DFT results

Task: estimate the HSE result for MoCr3Al2C2 (P3m1).
Answer: lowest optical phonon at the zone centre (negative if imaginary) 100.5 cm⁻¹

Q: What does LAK give for Pt<sub>3</sub>Au<sub>8</sub> (C2/m, no. 12) (remark: doubtful: it includes the strain energy of another functional's geometry)?
A: The formation energy is 0.08 eV per atom.